Simulation summary

Formula; Symmetry; System; Method; Remark; Result
ordered ZnSe0.2Te0.8; I-4, tetragonal; -; DFT (PBEsol); -; "hole mass (harmonic mean over directions) 0.189 m_e; median energy of the optical transitions 4.418 eV"
Pb2ZrO2Se2; I4/mmm; +3% uniaxial strain along [110]; DFT (r2SCAN); -; "hole mass (harmonic mean over directions) 0.292 m_e; energy relative to the unstrained cell 11.37 meV/atom; uniaxial stress, positive in tension 5.783 GPa"
WMo3S2Te6; Imm2, orthorhombic; +1.5% (010) biaxial strain; MS2; -; hole mass (harmonic mean over directions) 1.268 m_e
ordered In0.75Ga0.25Se; P3m1, trigonal; uniaxial strain ∥ [11-20]: -2.4%, transverse dimensions constant; DFT (LDA); -; hole mass (harmonic mean over directions) 0.132 m_e
CAl4F6O; R3m, rhombohedral; -; DFT (LDA); -; hole mass (harmonic mean over directions) 0.993 m_e
Be4HgTe5; I-4m2; -; DFT (r2SCAN); -; "hole mass (harmonic mean over directions) 0.330 m_e; median energy of the optical transitions 5.249 eV"
InGa7Se7S; P3m1, trigonal; 6 GPa; rev-vdW-DF2; -; hole mass (harmonic mean over directions) 0.209 m_e
C2H4N2O2; P2_1/c, monoclinic; 3 GPa; LAK; -; hole mass (harmonic mean over directions) 2.351 m_e
LaTlSe2; R-3m; -; DFT (LDA); -; hole mass (harmonic mean over directions) 0.294 m_e
beta-Zn2V2O7; C2/m; +1.8% shear strain between [010] and [100]; DFT (r2SCAN); doubtful; hole mass (harmonic mean over directions) 2.406 m_e
SrAg2GeS4; Pmn2_1, orthorhombic; -; WC; -; hole mass (harmonic mean over directions) 0.930 m_e
C6H4BrAsO2; P1; at 2 GPa; PBEsol+D3(BJ); -; hole mass (harmonic mean over directions) 1.745 m_e